When MgNi₃H₆ (space group R3) is calculated with the RPA on a reaction (on r²SCAN's orbitals), the energy cost of H₂ loss within the random-phase approximation (RPA) is -0.48 eV per molecule. We ran r²SCAN+rVV10 on molybdenum sulfoselenide (space group P-3m1) and found that its K_0 is 51 GPa. We ran r²SCAN+rVV10 on BaSrSiSe₄ (space group P2₁/m) and found that its shear modulus G is 16 GPa and its tensile modulus is 42 GPa. We ran r²SCAN on PrFe4B4 (space group P42/n) (no spin) and found that its mean atomic volume is 10.4 Å3/atom. We ran r²SCAN+U on Fe₂P₃O₁₀ (space group P2₁/m) and found that its crystal density is 3.47 g/cm3 and its decomposition energy (negative if stable) is 8 meV/atom. We ran r²SCAN on La₃Al₅O₁₂ garnet (gap: HSE06, wavelength: 589, thickness: 500) and found that its theoretical Kane energy at the minimum direct band gap is 0.00 eV. We ran r²SCAN+rVV10 on Li₅Hf₃Se₈ (space group P4₃32) and found that its mean atomic volume is 19.9 Å3/atom. When LaNi₂P₂ (space group I4/mmm) is calculated with linear response in PBEsol, the total EPC strength is 0.34. When Co3(AsO4)2 (space group P21/c) is calculated with a learned potential, quasi-harmonic to first order, on a structure that the potential relaxed and DFT didn't, the MLIP-predicted CLTE at T = 300 K, averaged over the three axes is 7.7 ppm/°C, the linear thermal expansivity α averaged over 300–1000 K with a machine-learned force field is 9.1 ppm/°C, the average Grüneisen parameter at 300 K from a machine-learning potential is 1.07 and the thermal pressure coefficient at 300 K from a machine-learning potential is 2.93 MPa/K. We ran diffusion Monte Carlo on cohesion (with LDA's fixed nodes) on cyclododecasulfur (elemental sulfur) and found that its atomisation energy per atom calculated with diffusion QMC is 2.87 eV atom⁻¹. Measurements on S (Fddd) find a cohesive energy of 66 kcal/mol (heat of sublimation). When Mn₃Zn₁₁ (space group Immm) is calculated with r²SCAN, the E_form is -0.03 eV atom⁻¹. When LaRuSi₂ (space group P2₁/m) is calculated with r²SCAN, the crystal density is 6.42 g/cm3, the decomposition energy (negative if stable) is -25 meV/atom, the E_coh is 5.77 eV atom⁻¹ and the density of states at the Fermi level is 0.42 per eV per atom.